Simulation summary

Within DFT-LDA, a thin (100)-oriented layer of Hf2TaSi2 (thickness ≈ 14 Å, indices referred to the ordered cell) is found to have a workfunction of 4.23 eV.